{"compound": "CuFeCrTe4", "space_group": "P4122", "method": "DFT (r2SCAN)", "mean Bader charge (Cu) [e]": 0.22, "mean Bader charge (Fe) [e]": 0.61, "mean Bader charge (Cr) [e]": 0.99, "mean Bader charge (Te) [e]": -0.46}
{"compound": "Cr3Al", "space_group": "Fm-3m", "method": "DFT (r2SCAN)", "mean Bader charge (Cr) [e]": -0.14, "mean Bader charge (Al) [e]": 0.42}
{"compound": "VNb₂Li₃O₆", "space_group": "C2/m", "method": "r2SCAN+U", "mean Bader charge (Li) [e]": 0.91, "mean Bader charge (Nb) [e]": 1.85, "mean Bader charge (V) [e]": 1.87, "mean Bader charge (O) [e]": -1.38}
{"compound": "GaMn₂Hf₃", "space_group": "P4/mmm", "method": "DFT (r2SCAN)", "mean Bader charge (Hf) [e]": 1.16, "mean Bader charge (Mn) [e]": -1.19, "mean Bader charge (Ga) [e]": -1.10}